Calculated properties

With r2SCAN meta-GGA, we obtain for an In atom (bonded to 6 O; 3.60 Å from the defect) at an O vacancy holding one H (charge +1; as H on metal; the missing O was bonded to 4 Zn; nearest metals Zn at 1.9 Å, Zn at 2.0 Å, Zn at 2.0 Å, Zn at 2.6 Å and In at 3.0 Å) in amorphous In-Zn oxide (In:Zn = 1:5) (remark: not checked against measurements; a learned potential made the glass; without the cell's charged background, about 0.2 eV higher per unit of positive charge; with the core hole its sign may differ) an initial-state contribution to the In 1s binding energy shift from the average over In atoms in the defect-free film of -0.23 eV and an initial-state In 1s core-level binding energy shift relative to the same atom in the defect-free structure of 0.04 eV.
With B2GP-PLYP-D3(BJ)//ωB97X-D3(BJ), we obtain for gaseous TiCl3(hmds) (name: (bis(trimethylsilyl)amido)trichlorotitanium) (remark: not checked against measurements) a vertical ionisation energy (VIE) of 9.55 eV, an adiabatic ionization energy (AIE) of 8.95 eV, an E(neutral) − E(anion) with both at the neutral equilibrium geometry of 1.41 eV, an adiabatic electron affinity of 2.15 eV and a vertical photodetachment energy of the anion of 2.65 eV.
Calculations on a single interstitial Ru atom in a-ZrSiO4 (charge +1, mean over cells' lowest sites) with r2SCAN meta-GGA (remark: a learned potential made the glass) yield a QTAIM charge of Ru of 0.76 e and a spin moment of the whole cell (N↑ − N↓) of 1 μB.
Calculations on a Ge vacancy near the SiO2/Si0.5Ge0.5(001) interface (Si0.5Ge0.5 strained to Si) (2.0 Å into the Si0.5Ge0.5 from interface 2, at a site bonded to 1 Ge + 3 Si) with TASK (remark: one site in one model; a metastable level in HSE06; the defect moves or rebonds away from this site; includes a wider rearrangement of the stack; not converged with the cell's size; the same calculation in HSE06 missed its lab check) yield an E_t − E_v (0/-1), Si0.5Ge0.5 of 0.65 eV.
With HSE06 on r2SCAN+rVV10 geometries, we obtain for a substrate-free Hf0.5Zr0.5O2 film 3 cation layers thick, cut parallel to the (-111) plane of the monoclinic P21/c crystal (Hf and Zr in alternate planes, with 4 × (O replaced by 2 F) on each face per 44 Å² cell) (remark: not checked against measurements; the k-mesh can miss a band edge) an ionisation energy I measured to the upper of the slab's two vacuum levels of 10.73 eV, an ionisation energy I measured to the lower of the slab's two vacuum levels of 10.70 eV, a χ (face with higher E_vac) of 4.59 eV and a χ (surface with lower E_vac) of 4.56 eV.
With HISS, we obtain for a regular Si atom (as a self-trapping site) near the interface of SiO2 on Si3N4 (5.4 Å into the amorphous Si3N4 from interface 1, at a site bonded to 4 N) (remark: one site in one model; the carrier is trapped on other atoms nearby; not converged with the cell's size; the same calculation in HSE06 missed its lab check) an effective correlation energy U (negative for negative-U behavior), charge state -1 of 0.84 eV.
With DD-PBE0 on HSE06 geometries, we obtain for the complex formed by an oxygen interstitial and a hydrogen interstitial in bixbyite yttrium oxide (charge 0, spin 1/2, about C1 symmetry, nucleus: Y with 7 O at 2.25 to 2.47 Å, 2.47 Å from the atom with the most spin) (remark: this charge is never the stable one; the isotropic part lacks core polarization) a ⁸⁹Y Fermi contact coupling a_iso of -1.34 MHz and a ⁸⁹Y dipolar hyperfine coupling constant T (A∥ = A_iso + 2T) of -1.53 MHz.
With r2SCAN+rVV10, we obtain for GaN, layered hexagonal, buckling suppressed by constraint, Lu dopant on 33.3% of cation sites (clamped to the wurtzite phase's (0001) plane at -1% biaxial strain, one quasi-random Ga32Lu16N48 cell) a cell volume divided by the number of cation sites of 24.62 Å3, a ratio of lattice constants c/a of 1.548 and a σ_in-plane, mean (+ tensile, − compressive) of -20.2 GPa.
Calculations on random substitution of titanium by ruthenium in titanium disilicide (space group Fddd) (2.9 per 100 lattice sites, or 9% of the Ti sites, atoms at rest, averaged over directions) with PBEsol + Kubo-Greenwood yield a residual resistivity ρ_0 of 93.9 μΩ·cm and a concentration-normalised residual resistivity of the defects of 33 μΩ cm per % of sites.
With r2SCAN+rVV10, we obtain for a perovskite (BaTiO3)_8 cell with Mg occupying 1 and Nb occupying 2 of the Ti positions (lowest arrangement found, stress-free, space group Cm, pseudocubic axes a ≤ b ≤ c) (remark: not checked against measurements) a length of lattice vector a of 4.027 angstrom, a b lattice parameter of 4.040 angstrom, a c-axis length of 4.040 angstrom, a cell volume per formula unit of 65.72 Å3, a ⟨B–X–B⟩ angle (B = octahedral cation, X = bridging anion) of 174.1 ° and a max. cell-angle deviation from 90° of 0.1 °.
Calculations on Ca/Sn co-doped rocksalt AlN with 4.17% Ca and 4.17% Sn on the cation sites (stress-free, one quasi-random Al44Ca2Sn2N48 cell) with r2SCAN+rVV10 yield a cell volume divided by the number of cation sites of 17.26 Å3.
Calculations on gaseous CFBrI (name: bromofluoroiodomethyl radical) with binary-encounter-Bethe (BEB) theory on Hartree-Fock orbitals with an ωB97M-V threshold (remark: this method missed its lab check) yield a peak value of the total electron ionisation cross-section Q_ion of 11.0 Å².